Calculated properties

compound  space group  method  average volume per atom [Å3/atom]
Ag4CuAuN2Te8  P-4  LDA  25
Ru-Co-Ni compound RuCo4Ni  Amm2  PBEsol  11
Hg2Cu4Si2Te7S  P1  PBEsol  26
SnTi2ZrZn2O10  Cm  PBEsol  12
Cu4La2GeSb3  P-4m2  r2SCAN  21
PtNiSb4  P2/m  PBEsol  22
CuAsO4  I41md  PBEsol  10
Sc-Ru-Co compound Sc3Ru2Co  P4/mmm  PBEsol  15
Ag2GaS3 (silver gallium sulfide)  Cc  r²SCAN+D4  22
SnTi4C2Se  P-6m2  r²SCAN+rVV10  14
Cu2ZnSiO4  C2/m  HSE06  10
ScBiSe3 (scandium bismuth selenide)  P2_1/m  PBEsol  27
Sc4PtNi2Au  R-3m  SevenNet-0 (machine-learned potential)  18
Mo-Ni-Cu compound MoNiCu2  P4mm  r²SCAN+rVV10  12
Cu2Bi2SrBaS6  Amm2  PBEsol  23
TiIrNi2Ge2 (titanium iridium nickel germanide)  P4mm  r²SCAN+rVV10  13